Calculated properties

MACE-MPA-0 (machine-learned potential) predicts that Ru$_3$Ni$_2$ (P-3m1) (remark: without LO-TO splitting) has a highest optical phonon frequency at Γ of 238 cm-1. HSE06 hybrid DFT gives ordered Hf$_{0.5}$Ti$_{0.5}$O$_2$ (P-4m2) a theoretical direct gap E$_g$,dir of 3.921 eV.